Computed values

PBEsol on r2SCAN+rVV10 geometries gives (0001)-oriented wurtzite AlN between shorted (110)-oriented tungsten electrodes (8 cation planes thick, bcc W strained to fit the film, abrupt single-domain model) (remark: not checked against measurements) an electric field across the film thickness (negative when opposing the polarisation) of 4.7 MV/cm. r2SCAN with HSE06 band edges gives a Ga-on-Pb substitution in rhombohedral Pb2ZrTiO6 (R3m) (on the 3a site with 9 O neighbours at a mean 2.77 Å) (remark: this method missed its lab check on levels) a ZPL energy for hole capture by the -1 charge state of 2.21 eV, a relaxation energy for hole capture in charge state -1 of 1.43 eV, a mean energy of the phonons coupled to hole capture by a centre of charge -1 of 32 meV, a lower limit of the Huang-Rhys parameter for hole capture at q = -1 of 44.2, a classical barrier for nonradiative hole capture in charge state -1 of 0.10 eV and an emission linewidth at 300 K for hole capture by the -1 charge state of 0.68 eV. PBE0-D3(BJ)//ωB97X-D3(BJ) predicts that the electron-attachment-induced fragmentation of vapor-phase CFCl3 into CFCl2⁻ and neutral Cl (remark: not checked against measurements) has a thermodynamic threshold (T = 0 K) of 1.25 eV. r2SCAN+rVV10 predicts that a free-standing (110) film of 11 cation layers cut from zinc blende (F-43m) ZnO (indexed on a 4.5 × 4.5 × 4.5 Å cell, bare) (remark: not checked against measurements) has a bond length averaged over cation layer 1 as counted from each of the two surfaces of 1.877 angstrom, a bond length averaged over cation layer 2 as counted from each of the two surfaces of 1.967 angstrom, a bond length averaged over cation layer 3 as counted from each of the two surfaces of 1.971 angstrom, a bond length averaged over cation layer 4 as counted from each of the two surfaces of 1.968 angstrom, a bond length averaged over cation layer 5 as counted from each of the two surfaces of 1.967 angstrom and a bond length averaged over cation layer 6 as counted from each of the two surfaces of 1.968 angstrom. scalar-relativistic r2SCAN gives a free pair of neutral bromine and tin atoms (lowest electronic state found, spin-unrestricted) a N_α − N_β at R = 1.4 Å of 1, a N_α − N_β at R = 1.5 Å of 1, a N_α − N_β at R = 1.6 Å of 1, a N_α − N_β at R = 1.8 Å of 1, a N_α − N_β at R = 2 Å of 1 and a N_α − N_β at R = 2.2 Å of 1. B2GP-PLYP-D3(BJ)//ωB97X-D3(BJ) gives the electron-attachment-induced cleavage of vapor-phase IrF2Cl into neutral IrF2 and the atomic chlorine anion (remark: not checked against measurements) a thermodynamic threshold (T = 0 K) of -1.00 eV. ωB97X-D3(BJ) gives gaseous SF2Br⁻ (singlet, anion of: bromodifluorosulfur) a shortest S–F bond length (central atom to ligand) of 1.620 angstrom, a max. central atom-ligand distance d(S-F) of 1.718 angstrom, a distance between S and Br of 2.634 angstrom, a smallest ∠(Br–S–F) of 88 degrees, a max. bond angle Br-S-F of 178 degrees and a F–S–F angle of 90 degrees. r2SCAN on r2SCAN+rVV10 geometries gives a C atom (bonded to O and Mn; one of 3 alike) of gaseous tricarbonyl(methylcyclopentadienyl)manganese (Mn(MeCp)(CO)3) (isolated molecule) a C Bader charge (ground state) of 0.91 e and a final-state Bader charge of C, including the core-hole charge of 0.35 e. DD-RSH-CAM predicts that P on Se's site in wurtzite CdSe (P63mc) (remark: a lower state may be missing; a further charge may be stable; this method missed its lab check) has a lower limit of the stable charge states of -1 e. scalar-relativistic LDA predicts that a free pair of neutral hydrogen and osmium atoms (lowest electronic state found, relative to the separate atoms) (remark: not checked against measurements) has a pair potential V(r) at r = 0.07 Å of 8261.0 eV, a pair potential V(r) at r = 0.1 Å of 4703.6 eV, a pair potential V(r) at r = 0.125 Å of 3218.9 eV, a pair potential V(r) at r = 0.15 Å of 2303.4 eV, a pair potential V(r) at r = 0.2 Å of 1279.6 eV and a pair potential V(r) at r = 0.25 Å of 777.3 eV. ωB97M-V/SMD//B3LYP-D4 predicts that the third transition state in the aqueous cleavage of the Si-O bond of Si(OH)3-OZr(OH)3 (a cluster model of a silicate of Zr) by acid hydrolysis with H3O⁺ (3 further explicit waters, etchant at 1 mol/L, associative path; at this point: Si-O breaks) has a Si–O(leaving group) Wiberg bond index of 0.24, a central Si atomic charge (IAO) of 1.91 e and an IAO partial charge of the leaving oxygen atom of -0.82 e. r2SCAN ΔSCF on r2SCAN+rVV10 geometries predicts that a C atom (in C9H24HfN3; bonded to 3 H and N; one of 3 alike) of the adsorbed product of the step Si-H* + Hf(NEtMe)4 → Si-Hf(NEtMe)3* + HNEtMe on Si0.5Ge0.5(100)-2×1 with 1 ML of H (one on every dimer atom) (coverage 0.82 per nm²) (remark: not checked against measurements; one random arrangement of the alloy; the product may have lower forms) has a carbon 1s core-level shift (CLS) from the C site with 3 H and one N as nearest neighbours in an isolated Hf(NEtMe)4 molecule of -0.44 eV, an initial-state term ΔE_init of the C 1s binding-energy shift from C with 3 H and one N as nearest neighbours in Hf(NEtMe)4 vapour of 1.06 eV and a C 1s core-level shift (final-state part only) vs. C bonded to 3 H and N in gas-phase tetrakis(ethylmethylamino)hafnium of -1.50 eV. r2SCAN meta-GGA gives Sn-doped m-HfO2 (P21/c), 18.8 cat% Sn (stress-free, one quasi-random Hf26Sn6O64 cell) an average clamped static dielectric constant of 18.3, a lowest principal static dielectric constant at constant strain of 14.5, a middle principal static relative permittivity at fixed strain of 18.6 and a largest principal static dielectric constant at fixed strain of 21.9. r2SCAN ΔSCF on r2SCAN+rVV10 geometries gives a Si atom (bonded to C and 3 Cl) of gaseous trichloro(methyl)silane (SiMeCl3) (isolated molecule) a Si 2p3/2 CEBE (vs. vacuum, calibrated to one measured line) of 109.15 eV, a Si 2p3/2 core-level shift with respect to Si bound to 4 H atoms in gaseous SiH4 of 2.05 eV, an initial-state part of BE(Si 2p3/2) − BE(2p3/2 of Si bonded to 4 H in SiH4 gas) of 2.67 eV and a final-state contribution to the Si 2p3/2 core-level shift relative to Si bonded to 4 H in gas-phase SiH4 of -0.62 eV. r2SCAN meta-GGA gives an O atom (bonded to 1 In, 1 Ga and 1 Zn; 2.97 Å from the defect) at an O vacancy holding one H (charge +1; as H on metal; the missing O was bonded to 2 Ga and 1 Zn; nearest metals Ga at 1.7 Å, Zn at 1.8 Å, Ga at 2.8 Å, Zn at 3.4 Å and Ga at 3.7 Å) in InGaZnO4 in a low-density amorphous state at 5.24 g/cm³ (remark: not checked against measurements; a learned potential made the glass; the structure isn't a minimum in HSE06; includes a lasting rearrangement of the glass; without the cell's charged background, about 0.2 eV higher per unit of positive charge; with the core hole its sign may differ) an initial-state O 1s binding energy relative to the average for oxygen in the defect-free film of 0.28 eV and an initial-state oxygen 1s core-electron binding energy minus that of the same atom without the defect of 0.28 eV. r2SCAN ΔSCF on r2SCAN+rVV10 geometries predicts that an Al atom (in CH3AlCl; bonded to C and Cl, and to 2 O of the surface) of reacted AlMe2Cl (split into CH3AlCl (on Mo and O) and CH3 (on Mo)) on Mo(110) with one threefold-site O atom per two top-layer Mo atoms (2×1 periodicity) (coverage 0.89 per nm²) (remark: not checked against measurements; other products may be lower) has an Al 2p3/2 binding energy plus the adsorbate-free surface's work function, minus the 2p3/2 binding energy of Al bonded to 2 C and Cl in gaseous AlMe2Cl of -1.06 eV, an initial-state part of the Al 2p3/2 shift (relative to Al bonded to 2 C and Cl in gaseous AlMe2Cl, after adding the adsorbate-free surface's work function) of 1.10 eV and a final-state (screening) part of the Al 2p3/2 shift (relative to Al bonded to 2 C and Cl in gaseous AlMe2Cl, after adding the adsorbate-free surface's work function) of -2.16 eV.